## Au2HgGeTe4 (space group I-42m)
HSE06 results
calculated band gap Eg: 0.00 eV